Calculated properties

Formula	Symmetry	Case	Theory	Remark	Result	experiment
epsilon-Cu3Sn	Pmmn	(100) surface, 8.5 Å film	r2SCAN+rVV10	-	vacuum work function 4.75 eV	-
TiTaSi4	F222	neutral silicon vacancy (V_Si) (10-fold site), 36-atom host supercell	GGA-PBEsol	-	DOS near E_F (about ±0.4 eV) 0.333 states/eV per atom	-
MnFeNi2(110) surface	P4/mmm	slab thickness = 7.4 Å	GGA-PBE	-	surface formation energy 1.98 J/m²	-
Mn3Al(110) surface	Fm-3m	slab thickness = 4.0 Å	GGA-PBE	not the ground state; doubtful	vacuum work function 4.74 eV	-
Cu(001) surface	-	slab thickness = 14.3 Å	GGA-PBEsol	-	vacuum work function 4.66 eV	work function = 4.6 eV (single crystal, (001) face)
HfTiO4	P4/nbm	-	GGA-PBEsol	-	largest normal-mode wavenumber at the simulation cell's Brillouin-zone center 750.4 cm^-1	-
CoPt2Ni3(100) surface	C2/m	slab thickness = 6.4 Å	GGA-PBE	-	vacuum work function 5.14 eV	-
Ac	-	(110) film, about 10 Å thick, with La for the outermost Ac	r²SCAN	-	DOS near E_F (about ±0.2 eV) 1.722 states/eV per atom	-
Be2SiGeAs2P2	P1	-	SevenNet-0 (machine-learned potential)	-	cell volume per atom 18.4 Å^3/atom	-
Ge3Si3N8	R3	neutral Ge vacancy, 28-atom cell	GGA-PBEsol	-	average displacement of first-nearest-neighbor atoms away from the defect site 0.000 Å; greatest distance moved by any host atom 0.121 Å	-
Mg3Cd2Be2ZnS8	P2	-	r²SCAN	-	formation energy from the elements -1.20 eV per atom	-
Ag2Co2AlGaO6	Pmm2	-	r²SCAN	not the ground state	total magnetic moment per atom 0.50 Bohr magnetons per atom	-
wurtzite InN	P63mc	(11-20) surface, 7.2 Å film	GGA-PBE	-	electron affinity χ 4.82 eV	InN (P63mc): electron affinity = 5.8 eV (approximate)
SnPtS4	P2/m	two-dimensional (2D) nanosheet, 1L	PBE+D3(BJ)	-	formation energy from the elements -0.42 eV per atom	-
calcite-type GaBO3	-	neutral oxygen vacancy (V_O), 40-atom host supercell	LDA	-	theoretical max. energy gap near E_F 2.733 eV; theoretical electronic gap between occupied and empty levels 2.733 eV	-
TiMo3N4	P63/mmc	-	r²SCAN	-	DOS near E_F (about ±0.4 eV) 0.444 states/eV per atom	-
β-Ge3N4	P63/m	neutral N interstitial, 28-atom cell	GGA-PBEsol	-	greatest distance moved by any host atom 0.805 Å	-
NbMoS4	C2/m	two-dimensional (2D) nanosheet, number of layers: 2	r2SCAN+rVV10	-	DOS near E_F (about ±0.2 eV) 0.471 states/eV per atom	-
Y2TaNbO8	C2	neutral yttrium vacancy (V_Y) (site 1 of 2), 24-atom simulation cell, with respect to the elemental phases	r²SCAN	-	defect formation enthalpy ΔH_f 15.78 eV	-
Ga4Al2PN5	C2	-	r²SCAN	-	mean electronic dielectric constant ε_∞ 6.003; directionally averaged long-wavelength refractive index 2.450	-
WSSe	R3m	two-dimensional (2D) nanosheet, number of layers: 2	LDA	doubtful	ionisation energy 5.85 eV	-
Bi2GeO5	Cmc21	neutral fluorine interstitial (F_i), 32-atom host supercell	r2SCAN+rVV10	-	M_tot per cell 1 μB; maximum local spin moment 0.256 μB	-
Sn3Ge4C	P-43m	-	GGA-PBE	-	DOS near E_F (about ±0.4 eV) 0.357 states/eV per atom	-
ordered Mg0.75Cd0.25O	Pm-3m	-	CHGNet 0.3.0 (machine-learned potential)	-	θ_D from the mean sound velocity 481.7 K	-
Sc2InN3	P-3m1	Zn substituting for In, under +3% of biaxial strain in the (0001) plane ({111} on the underlying cubic axes), 1 in 4	PET-OMat-S (machine-learned potential)	-	energy of substitution 0.69 eV	-
M'-type YTaO4(010) surface	-	slab thickness = 16.3 Å	GGA-PBE	doubtful: it includes the strain energy of another functional's geometry	surface formation energy 0.54 J/m²	-
Si3Ge2Sn	P3m1	neutral tin vacancy (V_Sn), (0001) biaxial strain ε = +1% (indexed on the ordered crystal's axes), 24 atoms per cell, elemental reference states	GGA-PBEsol	-	defect formation enthalpy ΔH_f 1.85 eV	-
GaAl2Sb3(11-20) surface	P3m1	slab thickness = 6.5 Å	GGA-PBE	doubtful: it includes the strain energy of another functional's geometry	surface formation energy 0.53 J/m²	-
In2AlGaTe4	P3m1	silicon dopant on an aluminum site (Si_Al), 1 of 4 replaced	r2SCAN+D3(BJ)	doubtful: the moment doesn't fit the electron count, so bands are partly filled on this k-mesh	M_tot per cell 0.556 μB; maximum local spin moment 0.106 μB	-
alpha′-CoFe(110) surface	-	slab thickness = 10.0 Å	WC	-	vacuum work function 4.72 eV	-
TaC	F-43m	(110) surface, 5.0 Å film	GGA-PBEsol	doubtful: it includes the strain energy of another functional's geometry	surface formation energy 2.50 J/m²	TaC (phase not stated): mean surface energy = 1.29 J/m² (1373 K)
TaWMo(11-20) surface	P3m1	slab thickness = 6.8 Å	GGA-PBEsol	-	vacuum work function 4.80 eV	-